When an Al atom occupying a Ta lattice site in cubic TaC is calculated with RPBE (remark: not checked against measurements), the isotropic elastic dipole (positive for lattice expansion) is -5.0 eV. We ran ωB97M-V//ωB97X-D3(BJ) on the gas-phase reaction HfCl4 + cyclo[OSiH2OSiH2OSiH2OSiH2] → Hf(OSiH2OSiH2OSiH2OSiH2Cl)Cl3 (second reactant: a molecular model of a siloxane ring of four Si; surface modeled: silica) (remark: another of the model's groups binds in the highest saddle, which may lie too low) and found that its κ_Eck at 100 °C for the highest-lying TS is 1, its κ_Eck at 200 °C for the highest-lying TS is 1, its κ_Eck at 300 °C for the highest-lying TS is 1 and its κ_Eck at 400 °C for the highest-lying TS is 1. When a Nb atom occupying a Zr lattice site in ordered PbZr0.5Ti0.5O3 [R3m] is calculated with DD-RSH-CAM (remark: this method missed its lab check on levels), the luminescence band width at 300 K for capture of a hole by the defect with charge 0 is 0.69 eV. When the metathesis reaction NbF5 + AlH3 → NbHF4 + AlH2F in the gas phase is calculated with PBE0-D3(BJ)//ωB97X-D3(BJ) (remark: not checked against measurements), the TS enthalpy at 298 K relative to separated reactants (singlet pathway, step 2 of 2) is -82.8 kJ/mol. We ran harmonic transition-state theory on RPBE//rev-vdW-DF2 on cyclo[C(CH2CH3)CH2CH2CH2CH]_ads → cyclo[C(CH2CH3)CH2CH2CHCH]_ads + H_ads at the rhodium (111) surface and found that its common logarithm of the rate constant of the back reaction in s⁻¹ per site, at 300 °C and unit coverages is 7.0 and its log10 of the fraction of gas-phase collisions with the surface that lead to reaction at 300 °C is -11.3. We ran r2SCAN with HSE06 band edges on a vanadium atom occupying an Y lattice site in cubic Y2O3 (24d site, 6-fold O coordination, mean distance 2.28 Å) (remark: such peaks were too low in GaN; this method missed its lab check on levels) and found that its emission peak energy for radiative hole capture in charge state 0 is 1.80 eV. When the Ba–Bi pair (neutral atoms, isolated) (lowest state found, a positive value means Bi is the positive end of the dipole) is calculated with scalar-relativistic r2SCAN, the electric dipole moment at an internuclear distance of 0.9 Å is 0.00 D, the electric dipole moment at an internuclear distance of 1 Å is -1.34 D, the electric dipole moment at an internuclear distance of 1.1 Å is -2.08 D, the electric dipole moment at an internuclear distance of 1.2 Å is -2.50 D, the electric dipole moment at an internuclear distance of 1.3 Å is -4.08 D and the electric dipole moment at an internuclear distance of 1.4 Å is -4.52 D. When the reaction Mo(cht)(CO)3 → Mo(cht)(CO)2* + CO (Mo(cht)(CO)3 = tricarbonyl(cycloheptatriene)molybdenum) at a full inhibitor layer of (dimethylamino)trimethylsilane (bound by SiMe3(NMe2) + H* → SiC3H9* + C2H7N; 2.7 per nm²), less one molecule per cell, on amorphous Al2O3 with 7.2 OH per 100 Å² of surface (1.11 nm² periodic slab model) is calculated with r2SCAN+rVV10 (remark: not checked against measurements; an unconfirmed saddle; one patch of a glass that a learned potential made; the slab has a lower form), the apparent barrier (transition state vs. separated reactants) is 0.56 eV, the barrier height measured from the adsorbed state is 1.58 eV and the shift of the transition-state energy by the inhibitor, inhibited less uninhibited surface, each at its best site is 0.37 eV.